Simulation summary

- Ba2Cu3S5 [Cmmm], +3% biaxial strain in the (001) plane: DFT (r2SCAN) density of states within about 0.2 eV of the Fermi energy 0.365 states/eV per atom, total energy per atom referenced to zero strain 20.19 meV atom⁻¹, direction-averaged in-plane stress σip (positive for tension) 4.195 GPa
- calcium aluminum oxide (Ca3AlO) [Pm-3m, #221]: DFT (r2SCAN) density of states within about 0.2 eV of the Fermi energy 0.638 states/eV per atom
- C49 zirconium disilicide: HISS density of states within about 0.2 eV of the Fermi energy 0.214 states/eV per atom
- MgAuSn [F-43m], on the lattice of MgCuSn: DFT (r2SCAN) density of states within about 0.2 eV of the Fermi energy 0.305 states/eV per atom, Fermi-surface average of vF 11.07 10⁵ m/s, isotropically averaged Drude plasma energy 7.421 eV, mean ρ0 × λ over crystal directions 10.82 10⁻¹⁶ Ω m²
- Hf2RuRh [Fm-3m], on the lattice of Ti2RuRh: DFT (LDA) density of states within about 0.2 eV of the Fermi energy 0.626 states/eV per atom, Fermi-surface average of vF 4.672 10⁵ m/s
- Ga2AlNSb2 [Imm2, #44]: r²SCAN+SOC density of states within about 0.2 eV of the Fermi energy 0.100 states/eV per atom
- Au2PSe4 [I-42m, #121]: M06-SX density of states within about 0.2 eV of the Fermi energy 0.582 states/eV per atom
- InAs (indium arsenide) [P4/nmm, #129]: r²SCAN+rVV10 (remark: doubtful) density of states within about 0.2 eV of the Fermi energy 0.251 states/eV per atom, Fermi-surface average of vF 3.993 10⁵ m/s
- Nb-Co-In compound Nb3Co2In3 [P-62m, #189]: BLYP density of states within about 0.2 eV of the Fermi energy 0.550 states/eV per atom, spin polarization near the Fermi level -13.90 %, highest spin magnetic moment among all atomic sites 0.792 Bohr magnetons
- Mn-Tl-Al compound Mn4TlAl [Cmmm, #65]: hybrid DFT (HSE06) density of states within about 0.2 eV of the Fermi energy 0.522 states/eV per atom
- Zr3S4Te2 [P-3m1, #164], at p = 3 GPa: TPSS density of states within about 0.2 eV of the Fermi energy 0.254 states/eV per atom
- MgVN2 [R-3m]: DFT (r2SCAN) density of states within about 0.2 eV of the Fermi energy 0.602 states/eV per atom, Fermi-surface average of vF 2.913 10⁵ m/s